r2SCAN predicts that a substitutional Pd impurity at the Zr site in zircon (ZrSiO4) has a net atomic charge of Pd from Bader analysis, defect charge state 0 of 1.61 e, a net atomic charge of Pd from Bader analysis, defect charge state -1 of 1.44 e, a net atomic charge of Pd from Bader analysis, defect charge state -2 of 1.22 e and a net atomic charge of Pd from Bader analysis, defect charge state -3 of 0.73 e.

r2SCAN gives the Pd interstitial in zinc-blende cadmium(II) sulfide [F-43m] a net atomic charge of Pd from Bader analysis, defect charge state +2 of 0.26 e, a net atomic charge of Pd from Bader analysis, defect charge state +1 of 0.13 e and a net atomic charge of Pd from Bader analysis, defect charge state 0 of -0.10 e.